First-principles data

When a defect pair of a H interstitial and F replacing O in MgO [Fm-3m] (charge +1, spin 1/2, about C3v symmetry, nucleus: Mg with 1 H at 2.00 Å and 6 O at 2.08 to 2.16 Å, 2.0 Å from the atom with the most spin) is calculated with PBEsol on HSE06 geometries (remark: this charge is never the stable one), the magnesium-25 quadrupole coupling constant eQV_zz/h is 0.42 MHz and the Voronoi spin population of the atom is -0.004 electrons.

When one Li atom on free-standing pristine monolayer 1H-WSe2, at 6% biaxial tension is calculated with HSE06+rVV10 on r²SCAN+rVV10 geometries (remark: not checked against measurements), the through-plane migration barrier across the sheet from the landing site is 1.99 eV.

When a defect pair of Ta replacing Hf and La replacing Hf in HfO2 [Pca2_1] (charge -1, spin 1/2, about C1 symmetry, nucleus: Hf with 7 O at 2.04 to 2.24 Å, 3.51 Å from the atom with the most spin) is calculated with DFT-HSE06 (remark: hardly checked against measurements for such a metal; the electron may be partly the host's own; the isotropic part lacks core polarization), the ¹⁷⁷Hf isotropic hyperfine parameter a_iso is 18.8 MHz and the axial part (A∥ − A_iso)/2 of the ¹⁷⁷Hf hyperfine tensor is 0.72 MHz.

When the reaction CHCNH2* → CHCNH* + H* on Al/Cu-terminated θ-CuAl2(101) is calculated with RPBE//rev-vdW-DF2 (remark: the surface itself rearranges), the barrier height from the adsorbed reactant to the transition state is 1.58 eV and the Ea,app (from the gas-phase reactant) is -0.25 eV.